Simulation summary

Task: estimate the r²SCAN result for the (01-12) surface of rhombohedral ThIr₃ (R-3m).
Answer: specific surface energy 2.12 J/m²

Task: estimate the r²SCAN result for tetragonal Fe₁₄GaGe (P4/mmm).
Answer: volume per atom 12.2 Å3/atom